Simulation summary

| compound | space group | system | functional | result |
|---|---|---|---|---|
| SbBr3 (antimony(III) bromide) | P-1 | under 2 GPa | GW (G0W0 from HSE06) | computed smallest direct gap 3.171 eV |
| Al2Co3Mn | P4/mmm | - | DFT-PBEsol | magnetic moment 0.69 μB per atom |